Calculated properties

Ga4AlInN4SbP (space group No. 8) by SOGGA (remark: doubtful: the cell and its end members may not have kept one structure) → formation energy referenced to the Cm phases of Ga4Al2N4SbP and Ga4In2N4SbP 35.27 meV per atom